Formula	Symmetry	System	Functional	Remark	Result
cubic NbAlBa₂O₆	Fm-3m, #225	biaxial ε∥ = -1%, (111) plane	PBEsol	doubtful: the result may have an error that comes from the set-up or the analysis	directionally averaged hole effective mass (harmonic mean) 1.210 m₀
monoclinic Ni₂Ru₂CoRh	Cm, #8	under an applied pressure of 16 GPa	r2SCAN	-	magnetic moment per atom 0.68 Bohr magnetons per atom
tetragonal CsIF	I4/mmm, #139	-	WC	-	lowest zone-centre optic mode frequency (negative when imaginary) 35.97 cm-1
CdPd5AlGa	I4mm	-	PBEsol	-	mean atomic volume 14.8 Å3/atom
monoclinic PbCuS₃	P2₁/m, #11	-	rev-vdW-DF2	doubtful: the cell's symmetry or starting geometry may have kept it from a lower structure	formation energy from the elements -0.17 eV per atom
rhombohedral Sb₄Te₂S	R-3m, #166	-	r²SCAN+D3(BJ)	-	formation energy from the elements -0.14 eV per atom
tetragonal Mn₅Si₂Al	I4/mmm, #139	in the unit cell of Mn₅Ga₂Al	PBEsol	-	magnetic moment per atom 1.02 Bohr magnetons per atom
hexagonal NbNaS₂	P-6m2, #187	biaxial ε∥ = -3%, (0001) plane	LDA	-	me* 0.45 m₀